First-principles data

rhombohedral Ga4Al3P3Sb4 (R3m), point defect Si_P (site 3 of 3), doped with 16.7% silicon by LDA (remark: doubtful) => net spin magnetisation per cell 0.000 μB, largest atomic spin magnetic moment 0.000 μB
chalcopyrite CuBS2, point defect Te_Cu, 1-in-8 replacement by PBEsol (remark: doubtful) => net spin magnetisation per cell 0.330 μB, largest atomic spin magnetic moment 0.084 μB
monoclinic MgV2O6 (C2/m), point defect P_O (5-fold site), 1-in-36 replacement by r2SCAN0 => net spin magnetisation per cell 1 μB, largest atomic spin magnetic moment 0.968 μB
monoclinic Cr3Mn3O8 (C2/m), neutral point defect V_Cr (site 2 of 2), supercell size: 28 atoms by PBEsol (remark: not the ground state) => net spin magnetisation per cell 40 μB, largest atomic spin magnetic moment 3.899 μB
triclinic TlHSnF6 (P1), point defect Sb_Sn, 1-in-4 replacement by WC => net spin magnetisation per cell 1 μB, largest atomic spin magnetic moment 0.347 μB
monoclinic SrAgCrSe3 (P2_1/m), neutral point defect Se_Ag, supercell size: 24 atoms by r²SCAN (remark: doubtful: the moment doesn't fit the electron count, so bands are partly filled on this k-mesh) => net spin magnetisation per cell 12.33 μB, largest atomic spin magnetic moment 3.213 μB
tetragonal ordered CaSe0.5Te0.5 (P4/mmm), point defect As_Se, doped with 10% arsenic by PBEsol (remark: doubtful) => net spin magnetisation per cell 0.250 μB
rhombohedral Ba3UAgS6 (R-3c), point defect Ta_U, 1-in-4 replacement by PBEsol+SOC (remark: doubtful: the moment doesn't fit the electron count, so bands are partly filled on this k-mesh) => net spin magnetisation per cell 2.231 μB, largest atomic spin magnetic moment 0.863 μB, largest orbital moment magnitude on any atom 1.138 μB
thortveitite-type In2Ge2O7 (C2/m), point defect Mo_In, 1-in-6 replacement by PBEsol+U => net spin magnetisation per cell 2.926 μB, largest atomic spin magnetic moment 2.323 μB
trigonal ScGaAl4N6 (P3m1), neutral point defect V_Al (site 3 of 4), supercell size: 36 atoms by r²SCAN => net spin magnetisation per cell 3 μB, largest atomic spin magnetic moment 0.587 μB
monoclinic YScTa2O8 (P2), neutral point defect H_i, supercell size: 24 atoms by PBEsol => net spin magnetisation per cell 1 μB, largest atomic spin magnetic moment 0.139 μB
orthorhombic ordered Na0.5Li0.5YF4 (Cmcm), neutral point defect V_F (next to 2 Y), supercell size: 24 atoms by PBEsol => net spin magnetisation per cell 1 μB, largest atomic spin magnetic moment 0.070 μB
orthorhombic ordered Mg0.5Zn0.5O (Pmm2), neutral point defect V_Zn (site 1 of 3), supercell size: 32 atoms by PBEsol => net spin magnetisation per cell 2 μB, largest atomic spin magnetic moment 0.345 μB
SrO2 (Cmcm), Bi substituting for Sr, 1 in 12 by r²SCAN => net spin magnetisation per cell 1 μB, largest atomic spin magnetic moment 0.359 μB
trigonal VW2TaS8 (P3m1), neutral point defect v_W (site 1 of 2), supercell size: 36 atoms by r2SCAN+D3(BJ) (remark: doubtful) => net spin magnetisation per cell 4.158 μB
tetragonal Ga2S3 (I4_1md), point defect Co_Ga, 1-in-16 replacement by r²SCAN => net spin magnetisation per cell 2 μB, largest atomic spin magnetic moment 1.849 μB
huebnerite MnWO4, neutral point defect V_O (next to 1 Mn and 2 W), supercell size: 24 atoms by PBEsol => net spin magnetisation per cell 20 μB, largest atomic spin magnetic moment 4.318 μB
orthorhombic InTaO4 (Pnc2), neutral point defect Ta_In, supercell size: 24 atoms by WC (remark: doubtful: the moment doesn't fit the electron count, so bands are partly filled on this k-mesh) => net spin magnetisation per cell 1.129 μB, largest atomic spin magnetic moment 0.439 μB
tetragonal ordered Cd0.5Zn0.5SiP2 (I-4), point defect Au_Cd, 1-in-5 replacement by r2SCAN+D4 (remark: doubtful: the moment doesn't fit the electron count, so bands are partly filled on this k-mesh) => net spin magnetisation per cell 0.885 μB, largest atomic spin magnetic moment 0.139 μB
trigonal MgBe2N2 (P-3m1), neutral point defect V_Mg, supercell size: 45 atoms by r²SCAN (remark: doubtful: the moment doesn't fit the electron count, so bands are partly filled on this k-mesh) => net spin magnetisation per cell 0.645 μB, largest atomic spin magnetic moment 0.034 μB
monoclinic TlAlI4 (P2_1/c), point defect Se_I (site 1 of 4), 1-in-16 replacement by TASK => net spin magnetisation per cell 1.013 μB, largest atomic spin magnetic moment 0.435 μB
monoclinic In4Al2P5As (Cm), neutral point defect V_In (site 2 of 4), supercell size: 48 atoms by PBEsol => net spin magnetisation per cell 0.904 μB, largest atomic spin magnetic moment 0.204 μB
monoclinic Zn2HfO4 (C2/m), point defect N_O (3-fold site), 1-in-20 replacement by PBEsol => net spin magnetisation per cell 1 μB, largest atomic spin magnetic moment 0.555 μB
Hf4ZrS5Se5 (P3m1), I substituting for S (site 2 of 5), 1 in 15 by LDA (remark: doubtful) => net spin magnetisation per cell 0.008 μB, largest atomic spin magnetic moment 0.001 μB
monoclinic RhPtCu2 (Cm), point defect Fe_Pt, 1-in-9 replacement by PBEsol (remark: doubtful) => net spin magnetisation per cell 4.421 μB
VGa2O4 (Imma), neutral Ga vacancy (4-fold site), 28-atom cell by PBEsol => net spin magnetisation per cell 0.001 μB
α-PbO2-type TiO2, point defect Lu_Ti, 1-in-16 replacement by LDA (remark: doubtful) => net spin magnetisation per cell 0.258 μB, largest atomic spin magnetic moment 0.014 μB
trigonal MgHgZnS3 (P3m1), neutral point defect V_Zn (site 2 of 2), supercell size: 48 atoms by r2SCAN+D3(BJ) (remark: doubtful: the moment doesn't fit the electron count, so bands are partly filled on this k-mesh) => net spin magnetisation per cell 1.556 μB, largest atomic spin magnetic moment 0.270 μB
cubic Cs2LiAlCl6 (Fm-3m), point defect Si_Al, 1-in-4 replacement by mBEEF => net spin magnetisation per cell 1 μB, largest atomic spin magnetic moment 0.311 μB
orthorhombic Mg2InSbN4 (Pmn2_1), point defect Au_Mg, 1-in-8 replacement by PBEsol => net spin magnetisation per cell 0.932 μB, largest atomic spin magnetic moment 0.204 μB
monoclinic GaSi3C3N (Pm), neutral point defect V_Ga, supercell size: 32 atoms by TM => net spin magnetisation per cell 2.921 μB, largest atomic spin magnetic moment 0.374 μB
orthorhombic Ti2Cr2GaS8 (Imm2), neutral point defect V_Ti, supercell size: 26 atoms by SCAN+rVV10 => net spin magnetisation per cell 9.979 μB, largest atomic spin magnetic moment 2.870 μB